Calculated properties

r2SCAN gives NiIr3 (space group I4/mmm) an electronic density of states at the Fermi level N(EF) of 1.00 per eV per atom. r2SCAN shifted to the HSE06 gap gives MgAuF6 (space group C2/c) a refractive index in the long-wavelength limit of 1.78, an electronic part of the relative permittivity (εel) of 3.16, a RI at 589 nm of 1.87, a long-wavelength birefringence of 0.076, a birefringence value (Δn) at λ = 589 nm of 0.147 and a photon energy at which the direct absorption coefficient reaches 1 μm⁻¹ of 2.55 eV. r2SCAN gives Pt(PO4)(OH) (space group P-1) a r2SCAN gap without SOC of 1.98 eV. r2SCAN+rVV10 shifted to the HSE06 gap predicts that C₁₅H₁₀BrClO₃ (space group P1̄, no. 2) has a refractive index in the long-wavelength limit of 1.79, an electronic part of the relative permittivity (εel) of 3.21, a RI at 589 nm of 1.84, a long-wavelength birefringence of 0.302, a birefringence value (Δn) at λ = 589 nm of 0.348 and an Abbe's number of 21. r2SCAN gives Mn1 Ru2 Zr1 (space group P4/mmm, no. 123) a color coordinate L* of 77, a CIELAB a* (+ red, − green) of 0.00, a b* coordinate in CIELAB colour space of 0.00 and a metric chroma C*ab of 0.00. r2SCAN gives Au1 Cu1 In1 Rh1 (space group Pmmm, no. 47) a Bader partial charge averaged over Rh sites of -0.39 e, a Bader partial charge averaged over Cu sites of 0.19 e, a Bader partial charge averaged over Au sites of -0.59 e and a Bader partial charge averaged over In sites of 0.79 e. r2SCAN+U shifted to the HSE06 gap predicts that Co4B6O13 (space group I-43m) has a refractive index in the long-wavelength limit of 1.76, an electronic part of the relative permittivity (εel) of 3.08, a RI at 589 nm of 1.78, an Abbe's number of 50, a photon energy at which the direct absorption coefficient reaches 1 μm⁻¹ of 4.85 eV and a calculated optical absorption onset relative to Eg of 0.09 eV. r2SCAN predicts that Ag1 Al1 Zn5 (space group C2/c, no. 15) has a ρλ figure of merit along the worst transport axis of 15.4 ×10⁻¹⁶ Ω m². r2SCAN+U predicts that Co6 Mg1 O16 Zn4 (space group Cm, no. 8) has a CBM effective mass of 2.80 m0. r2SCAN predicts that Bi1 Rh2 Sr5 (space group I4/mcm, no. 140) has a mean imaginary part of the interband dielectric function from 800 to 2500 nm of 18. r2SCAN predicts that VMoIrSi (space group F-43m) has an average QTAIM atomic volume of V of 8.9 Å3, an average QTAIM atomic volume of Mo of 14.6 Å3, an average QTAIM atomic volume of Ir of 18.9 Å3 and an average QTAIM atomic volume of Si of 11.5 Å3. r2SCAN gives ScAu (space group Pnma) a volume-specific absorption cross-section σ_abs/V of a small sphere in H₂O (400–700 nm) of 20 μm²/μm³ and a volume-specific absorption cross-section σ_abs/V of a small sphere in H₂O (700–1350 nm) of 6.3 μm²/μm³. HSE06 gives Ag1 Br3 (space group R3̄m, no. 166) a calculated direct gap Eg^dir of 1.09 eV, a calculated fundamental gap including spin–orbit effects of 0.96 eV and a calculated spin-orbit-corrected direct band-gap energy of 0.96 eV. r2SCAN+U predicts that Mg1 Np1 O6 Pb2 (space group C2/m, no. 12) has a magnitude of the spin contribution to the neptunium magnetic moment in the presence of SOC of 0.91 Bohr magnetons. r2SCAN gives Ag1 Pt4 (space group R3̄m, no. 166) a distance between nearest silver atoms of 2.77 Å and a distance between nearest platinum atoms of 2.77 Å. r2SCAN predicts that F8 Pd2 Y1 (space group C2/m, no. 12) has a plasma energy of 1.78 eV, an rms Fermi velocity ⟨v_F²⟩^(1/2) of 4.07 ×10⁵ m/s, an electrical resistivity times electron MFP of 62.9 ×10⁻¹⁶ Ω m², a lowest plasma frequency ωp of 0.04 eV, a maximum plasma frequency of 3.08 eV and a resistivity–mean free path product along the best axis of 21.0 ×10⁻¹⁶ Ω m².